DFT results

| formula | system | theory | remark | result |
|---|---|---|---|---|
| Ni substituting for Al at the coincidence interface of NiAl(110) with bcc Ta(110) | one antisite atom per 0.70 nm², matched at 2:3 surface cells, rotated by 0°, Ta strained by 0.1% and 0.1% | r²SCAN | not checked against measurements; an idealized interface, with no sites tried inside the Ta; the conductor would break within itself first | free-surface segregation energy of an antisite atom from a substitutional site in bulk NiAl to the NiAl fracture surface (negative if bound) 0.03 eV |
| Si substituting for Ni at the coincidence interface of NiAl(110) with Ta-terminated WC-type TaN(0001) | area per solute 1.51 nm², supercell with 13:20 surface cells, rotation angle 16.1°, in-plane strains in TaN of 1.5% and -0.6% | r²SCAN | not checked against measurements; an idealized interface, with no sites tried inside the TaN; the host has moments that may be an artifact; the conductor would break within itself first | substitutional-solute segregation energy to the NiAl fracture surface from bulk NiAl (negative for favorable segregation) -1.44 eV |